DFT results

formula & system & functional & remark & Hf 4f binding energy shift with respect to the same atom without the defect [eV] & initial-state Hf 4f binding energy shift relative to the same atom in the defect-free structure [eV] & final-state (screening) contribution to the Hf 4f binding energy shift relative to the same atom in the defect-free structure [eV] \\
\hline
Hf0.5Zr0.5O2 (orthorhombic) between TiN(111) contacts & Hf atom (bonded to 1 H at 2.00 Å and 6 O at 2.06 to 2.48 Å; bonded to the added H; 2.7 Å into the orthorhombic Hf0.5Zr0.5O2 from the electrode's outer plane that the polarization points away from) at interstitial H (1.8 Å into the orthorhombic Hf0.5Zr0.5O2 from the electrode's outer plane that the polarization points away from) in a stack & PBEsol ΔSCF on r2SCAN geometries & atoms' shifts narrowly missed their lab check; one small model of the interface; the stack's own moments are left out; without the defect, a final state screened by an electron from the metal, up to 1 eV under the poorly screened one; a final state screened by an electron from the metal, up to 1 eV under the poorly screened one; the frozen core made Hf's shifts 21% too large in test molecules & 0.01 & -0.15 & 0.16 \\